Computed values

1. ZnCoO2 in P3m1, P3m1 site ordering, fraction of unlike pairs = 33%: PBEsol largest spin moment on one atom 2.451 μB